Computed values

We ran r²SCAN+rVV10//rev-vdW-DF2 on the reaction SiH2I2* → SiH2I* + I* on Si-terminated PtSi(011) (axes b < a < c) precovered with 6.3 Cl per nm² (surface cell area 1.58 nm²) (remark: the same calculation in rev-vdW-DF2 missed its lab check on clean surfaces' barriers; the barrier may be too high, as the path starts above the reactants' lowest state; the layer rearranges into a higher form than its reference, and a lower one may exist; it binds differently on the clean surface) and found that its difference in gas-referenced transition-state energy between the covered and clean surfaces (covered − clean) is 1.69 eV. We ran r²SCAN+rVV10 on r²SCAN geometries on an extra Ge atom in hydrogenated amorphous silicon nitride (SiN:H) with 20% H (mean over cells' lowest sites) (remark: not checked against measurements; the glass is a bond-switching model; the guest binds to a flaw of the glass in some cells; a charge between them is left out, as it didn't stay on the guest; inside a band) and found that its (2+/4+) level relative to the valence band maximum is -0.67 eV. When an individual Ir atom on the (111) surface of Rh is calculated with RPBE (remark: the same calculation in r2SCAN+rVV10 missed its lab check on barriers; functionals disagree on its spin), the E_d (hopping, easiest direction) is 0.204 eV. When the decomposition of surface-bound CH₂NC to surface-bound CHNC and hydrogen adatom on Ru(0001) is calculated with harmonic transition-state theory on r²SCAN+rVV10//rev-vdW-DF2 (remark: the same calculation in rev-vdW-DF2 missed its lab check on barriers), the 200 °C forward rate constant, log10(k/s⁻¹) is 10.8, the 300 °C forward rate constant, log10(k/s⁻¹) is 11.1, the 400 °C forward rate constant, log10(k/s⁻¹) is 11.3 and the log10 of the reverse rate constant in s⁻¹ at 300 °C, per site at unit coverages is 8.0. We ran GGA-PBEsol on Lu-substituted AlN in the layered hexagonal phase, kept flat, with Lu at 33.3% cation-site occupancy (epitaxially strained to the (0001) plane of the wurtzite phase at -1% biaxial strain, single Al₃₂Lu₁₆N₄₈ SQS) (remark: not checked against measurements) and found that its relative energy with respect to the wurtzite film is 347.0 meV per formula unit. We ran RPBE//rev-vdW-DF2 on the reaction Co(tmeda)* → Co* + tmeda* on Al/Co-terminated CoAl(110) (tmeda: tetramethylethylenediamine) (remark: this method puts whole depositions too far uphill; may include the slab's own magnetism; the program warned about an electronic state) and found that its energy of reaction with all species adsorbed separately is 1.17 eV. When the H interstitial paired with a native O interstitial in monoclinic hafnium oxide (charge 0, spin 1/2, about C1 symmetry, nucleus: Hf with 8 O at 2.04 to 2.30 Å, 2.18 Å from the atom with the most spin) is calculated with DD-PBE0 on HSE06 geometries (remark: this charge is never the stable one; the isotropic part lacks core polarization), the ¹⁷⁷Hf isotropic hyperfine parameter a_iso is -23.4 MHz and the ¹⁷⁷Hf anisotropic hyperfine parameter b (A∥ = a + 2b) is -0.90 MHz. We ran RPBE//rev-vdW-DF2 on a (101) slab of titanium trialuminide (Al₃Ti) (I4/mmm, #139) (outer planes as cut: Ti/Al/Al/Al at depths of 0.0/0.9/1.8/2.6 Å, axes: 3.8 × 3.8 × 8.6 Å) (remark: not checked against measurements) and found that its specific surface energy (at mid-range chemical potentials) is 2.45 J m-2. We ran transition-state theory on ωB97M-V//r²SCAN+rVV10 on the reaction OH* + aniline → NHPh* + H2O on OH- and H-passivated Si(100)-(2×1) with one of each on every dimer and the OH groups lined up on a single side of the row (lateral cell area 1.18 nm², under 10 Pa of gas) (remark: not checked against measurements; with estimated vibrations) and found that its Arrhenius-form activation energy for release of the gaseous product from the surface at 250 °C is 0.55 eV and its 250 °C desorption rate constant of the gaseous product, as log10(k/s⁻¹) is 11.3. We ran r²SCAN ΔSCF on r²SCAN+rVV10 geometries on a C atom (bonded to 2 H, C and S) of intact adsorbed EtSH on clean (010) face of orthorhombic NiSi (Pnma, shortest axis b) (surface coverage 0.89 nm⁻²) (remark: its lab check passed, but had no case like this; the thin slab distorts; the surface is metastable, as it has a lower form; at best metastable, as a reacted form is lower) and found that its C 1s XPS peak position on a Fermi-referenced binding-energy scale calibrated with one measured line is 285.55 eV. We ran transition-state theory on r²SCAN+rVV10 on the reaction Si(nBu)(OH)3 → C4H11O3Si* + H* (by O-H scission, opening one of the surface's Si-O bonds; Si(nBu)(OH)3 = butyltrihydroxysilane) on a-SiO₂ (4.1 OH/nm²) (lateral cell area 1.45 nm², under 10 Pa of gas) (remark: this method missed its lab check on sticking probabilities; one patch of a glass that a learned potential made; the product can fall back, so it assumes a further step that takes 1 s; the slab has a lower form) and found that its log10 of the site-normalised net rate (s⁻¹) at 150 °C, parallel reactions not considered is 2.6, its log10 of the site-normalised net rate (s⁻¹) at 250 °C, parallel reactions not considered is 0.4, its log10 of the site-normalised net rate (s⁻¹) at 350 °C, parallel reactions not considered is -2.2 and its log10 of the site-normalised net rate (s⁻¹) at 450 °C, parallel reactions not considered is -4.1. We ran r²SCAN on Cl solute at the Σ17 (530)[001] symmetrical tilt GB in bcc Mo (substitutional at the most open Mo site, one solute per 0.87 nm²) (remark: this method missed its lab check) and found that its segregation energy relative to a substitutional site in bulk Mo (negative = favorable segregation) is -1.76 eV. We ran r²SCAN+rVV10 on the reaction H2O(g) → OH* + H* (dissociative adsorption; OH goes to the In atom and H to the N atom) at two bonded surface atoms (bare In and bare N) on InN(101̄0) surface without adsorbates (1.61 nm² surface cell) and found that its zero-point correction to E_ads before reaction is 0.07 eV and its zero-point vibrational energy (ZPVE) correction to the reaction energy of the product relative to the separated reactants is 0.09 eV. We ran LDA on t-phase (P42/nmc) Hf₀.₅Zr₀.₅O₂ with Al and Ga dopants on 6.25% and 6.25% of the cation sites and compensating vacancies on 3.12% of the O sublattice (σ = 0, single SQS configuration, Hf₁₄Zr₁₄Al₂Ga₂O₆₂) (remark: not checked against measurements; the tetragonal cell is distorted, and is tetragonal only on average) and found that its direction-averaged optical permittivity is 5.08. We ran r²SCAN on an extra K atom in amorphous LaAlO3 (charge +1, mean over cells' lowest sites) (remark: a learned potential made the glass) and found that its net atomic charge of K from Bader analysis is 0.82 e and its total spin magnetic moment is 0 μB. When tetragonal PbTiO₃ with F replacing O at the 180° domain wall on (100) (a and b constrained to SrTiO₃ substrate values, total defect charge q = +1, defect at x, y, z = (0.5, 0.5, 0) in the non-polar parent phase cell, one per 65 Å² of wall area, no bowing or kinks during wall motion) is calculated with HSE06 on r²SCAN+rVV10 geometries (remark: not checked against measurements; may not be converged with the cell's length), the intrinsic domain-wall motion barrier (no defect) for the same wall area is 0.402 eV. When an O atom (bonded to 1 In and 2 Ga at 1.82 to 2.09 Å) (the higher in coupling of 2 such) in InGaZnO₄ (amorphous, low density, 4.75 g/cm³) (quenched sample no. 3, free of defects) is calculated with LAK on r²SCAN geometries (remark: such values missed their lab check; a learned potential made the glass), the C_Q(¹⁷O) is 4.80 MHz. When K adatom on a freestanding 2H-WSe₂ monolayer is calculated with r²SCAN+rVV10 (remark: depends on the cell's size; not checked against measurements), the formation energy of the neutral defect relative to bulk bcc K is -0.42 eV. When Se substituting for As in cubic indium arsenide (F4̄3m, #216) (q = +1, defect density 1×10²⁰ cm⁻³, RTA at 300 K, without phonon-carrier scattering) is calculated with PBEsol (partly with r²SCAN force constants) + T-matrix and Boltzmann transport (remark: the same calculation in r2SCAN missed its lab check on dopants that give free carriers; the defect's scattering is probably a little low; the host's gap nearly or wholly closes in this functional), the 50% accumulation frequency of the lattice thermal conductivity is 0.99 THz and the phonon mean free path (MFP) at which cumulative κ reaches 50% of the total is 320 nm. We ran transition-state theory on ωB97M-V//r²SCAN+rVV10 on the reaction O-H* + Ru(tmm)(CO)3 → O-Ru(CO)3(tmm·H)* (Ru(tmm)(CO)3 = tricarbonyl(trimethylenemethane)ruthenium) on W native oxide, modeled as a-WO₃ with 4.1 OH/nm² (lateral cell area 1.46 nm², under 10 Pa of gas) (remark: r2SCAN+rVV10 missed its lab check on sticking probabilities; one patch of a glass that a learned potential made) and found that its activation energy for reaction out of the adsorbed state from the Arrhenius equation at 250 °C is 0.81 eV, its log10 of the first-order rate constant for reaction of the adsorbed species, in s⁻¹, at 250 °C is 4.8, its common logarithm of the rate coefficient for the reverse process (per second) at 250 °C is 1.1 and its log10(forward TOF / s⁻¹) at 250 °C, without the back reaction is -2.2. When the gas-phase electron-impact dissociative ionization NbO(NH₂) + e⁻ → O⁺ + Nb(NH₂) + 2e⁻ is calculated with r²SCAN-D4//ωB97X-D3(BJ) (remark: not checked against measurements), the reaction threshold energy from thermochemistry at 0 K is 21.01 eV. When w-AlN:Lu with Lu at 16.7% of cation sites ((0001) film, biaxial strain ε = 0%, one quasi-random cation arrangement in an Al₄₀Lu₈N₄₈ cell) is calculated with r²SCAN+rVV10 (remark: not checked against measurements), the static dielectric constant perpendicular to c at fixed strain is 8.59 and the κ_33 (static, fixed strain) is 10.68. When NH₃ on clean hexagonal La₂O₃(0001) (non-dissociative adsorption, θ = 0.83 nm⁻²) is calculated with ωB97M-V//r²SCAN+rVV10, the adsorption energy E_ads (negative = exothermic) is -0.69 eV. We ran r²SCAN on an O atom (bonded to 2 In and 2 Ga; 3.09 Å from the defect) at an O vacancy holding one H (charge -1; as H on metal; the missing O was bonded to 2 Ga and 1 Zn; nearest metals In at 1.8 Å, Zn at 2.1 Å, Ga at 2.7 Å, In at 3.0 Å and Ga at 3.1 Å) in amorphous 1:1:2 indium-gallium-zinc oxide (remark: not checked against measurements; a learned potential made the glass; it may ionize in a larger cell; metals trap two of the electrons, and in HSE06 such forms are almost never as stable as charge +1; without the cell's charged background, about 0.2 eV higher per unit of positive charge; with the core hole its sign may differ) and found that its initial-state chemical shift of the O 1s binding energy from its mean in the defect-free film is 0.13 eV and its O 1s binding energy shift in the initial-state approximation, relative to the same atom without the defect is -0.40 eV.